the reaction Rh(CH2CHCH2)(CO)2* + H* → Rh(CO)2* + CH3CHCH2* on Al/Rh-terminated RhAl(110) precovered with 7.9 H per nm², 1.01 nm² cell by optB88-vdW//rev-vdW-DF2 (remark: the same calculation in rev-vdW-DF2 missed its lab check on clean surfaces' barriers; the barrier may be too low, as DFT didn't follow the whole path; DFT didn't follow the whole path) -> activation barrier from the separately adsorbed reactants 0.79 eV